crystal & space group & case & functional & cleavage energy [J/m2] \\
\hline
HfSeTe & P3m1 & 2D sheet, number of layers: 2 & LDA & 0.2 \\